First-principles data

| Crystal | Symmetry | Method | Remark | E_form [eV/atom] |
|---|---|---|---|---|
| MgGa2SSe3 | P1 | DFT-r2SCAN | - | -0.97 |
| Ag2AsOF5 | Imm2 | MS-PBEl | - | -1.35 |
| NbSn3Se7Te | P3m1, #156 | PET-MAD-S 1.6 (machine-learned potential) | doubtful: it includes the strain energy of another functional's geometry | -0.29 |
| LaAuCu2 | Amm2 | SevenNet-l3i5 (machine-learned potential) | - | -0.39 |
| MgZn5SiO8 | Immm, #71 | r²SCAN+D3(BJ) | doubtful: it includes the strain energy of another functional's geometry | -2.07 |
| Zr4PdPtNi2Si4 | Pm, #6 | DFT-HSE06 | - | -0.98 |
| In4Te2SeS | R3m, #160 | DFT (LDA) | - | -0.38 |
| Ti3Nb4N7 | R-3m, #166 | PET-OMat-S (machine-learned potential) | - | -1.28 |